Computed values

crystal  case  theory  remark  NQCC C_Q for ¹⁷O [MHz]
melt-quenched amorphous InGaZnO₄ (quench rate 270 K/ps)  O atom (bonded to 2 Ga and 1 Zn; 3.44 Å from the defect) at an O vacancy holding two H (charge 0; as two H on metals; the missing O was bonded to 2 In, 1 Ga and 1 Zn; nearest metals Ga at 1.8 Å, In at 2.2 Å, In at 2.3 Å, Zn at 2.3 Å and In at 3.6 Å)  LAK on r²SCAN geometries  such values missed their lab check; a learned potential made the glass  5.14